Within GGA-PBEsol, Pd randomly substituted for Co in CoSi2 [Fm-3m, #225] (defect-to-lattice-site ratio 2.9:100, corresponding to 9% of the cobalt positions) is found to have a shortest Pd–Pd distance of 3.77 Å, a minimum Pd–Co nearest-neighbor distance of 3.74 Å, a minimum Pd–Si nearest-neighbor distance of 2.42 Å, a shortest Co–Co distance of 3.72 Å, a minimum Co–Si nearest-neighbor distance of 2.25 Å and a shortest Si–Si distance of 2.50 Å.